{"compound": "WMo2", "space_group": "Fmmm", "system": "(100) surface, 6.3 Å film", "method": "DFT (PBEsol)", "average DOS within approximately ±0.2 eV of the Fermi level [states/eV per atom]": 1.231}
{"compound": "CsTaTe3(10-10) slab", "space_group": "P63/mmc, hexagonal", "system": "d_slab = 6.9 Å", "method": "DFT (r2SCAN)", "average DOS within approximately ±0.2 eV of the Fermi level [states/eV per atom]": 0.323}
{"compound": "Mn2P2S3Te3", "space_group": "Cm", "system": "sheet, 2 layers", "method": "rev-vdW-DF2", "average DOS within approximately ±0.2 eV of the Fermi level [states/eV per atom]": 0.362, "spin polarization around the Fermi energy [%]": 45.78, "maximum atom-resolved spin moment [Bohr magnetons]": 3.942}
{"compound": "D022 NbPd3(100) slab", "system": "d_slab = 7.9 Å", "method": "DFT (PBE)", "average DOS within approximately ±0.2 eV of the Fermi level [states/eV per atom]": 0.940}
{"compound": "Au2Cu(0001) slab", "space_group": "P-3m1, trigonal", "system": "d_slab = 13.3 Å", "method": "DFT (PBE)", "average DOS within approximately ±0.2 eV of the Fermi level [states/eV per atom]": 0.289}
{"compound": "ordered Ge2.5Si1.5C", "space_group": "R3m, rhombohedral", "method": "DFT (PBEsol)", "average DOS within approximately ±0.2 eV of the Fermi level [states/eV per atom]": 0.138}
{"compound": "B2 CoGa", "space_group": "Pm-3m", "system": "(110) surface, 6.1 Å film", "method": "MS2", "average DOS within approximately ±0.2 eV of the Fermi level [states/eV per atom]": 0.755}
{"compound": "LiAg2Cd(110) slab", "space_group": "Fm-3m, cubic", "system": "d_slab = 6.9 Å", "method": "r2SCAN+D4", "remark": "doubtful", "average DOS within approximately ±0.2 eV of the Fermi level [states/eV per atom]": 0.360}